DFT results

[LDA] SnPb2STe2 (C2/m): calculated band gap = 0.00 eV